Computed values

formula & symmetry & case & functional & remark & result \\
\hline
EuCd2Sb2 & P-3m1 & neutral Cd interstitial, 30-atom cell & PBEsol & - & spin polarization near the Fermi level 82.74 %; cell spin magnetic moment 42.1 Bohr magnetons; max. atomic spin moment m_s 6.888 Bohr magnetons \\
Y2Sc2CSn2 & I4/mmm, no. 139 & - & r²SCAN & - & unit cell dimension a 4.534 angstrom; length of lattice vector c 15.73 angstrom; density 5.311 g cm⁻³; mean NN distance 2.576 angstrom; shortest interatomic contact 2.267 angstrom \\
Ba2SiO4 (dibarium silicate) & P2_1/m, no. 11 & B replacing Si (B_Si), sublattice concentration 1/8 & MS-B86bl & - & cell spin magnetic moment 1.003 Bohr magnetons; max. atomic spin moment m_s 0.530 Bohr magnetons \\
K3Ni2F7 & I4/mmm & Se substituting for F (site 3 of 3), 1 in 14 & r²SCAN & not the ground state & cell spin magnetic moment 8.999 Bohr magnetons; max. atomic spin moment m_s 1.765 Bohr magnetons \\
ZnRhF6(10-10) & R-3, no. 148 & 4.3 Å thick layer & PBEsol & - & electron work function 8.5 eV \\
MgAg2GaF7 & Imma, no. 74 & O replacing F (O_F) (next to 1 Ga), sublattice concentration 1/28 & r2SCAN-L & - & cell spin magnetic moment 1 Bohr magnetons; max. atomic spin moment m_s 0.333 Bohr magnetons \\
Au16CdCu11Zn4 & C2/m & - & rev-vdW-DF2 & doubtful & average DOS within approximately ±0.4 eV of the Fermi level 0.318 states/eV per atom \\
CaY3Zr2N6 & C2/m & - & PBEsol & - & E_form -1.8 eV per atom \\
ordered Cu2Si0.25Ge0.75 & I4mm, no. 107 & - & HSE06 & - & calculated bandgap 0.0 eV \\
Au2Sn & I4/mmm & (001) surface, 12.7 Å film & HSE06 & - & electron work function 4.5 eV \\
Zr2TiCu & P4/mmm & (110) surface, 10.8 Å film & PBEsol & - & calculated bandgap 0.0 eV \\
ordered Mg0.5Zn0.5O & Pmc2_1, no. 26 & neutral missing Mg atom (v_Mg) (site 1 of 2), 32-atom host supercell, chemical potentials taken from the elemental phases & HSE06 & doubtful: it includes the strain energy of another functional's geometry & E_form 9.2 eV \\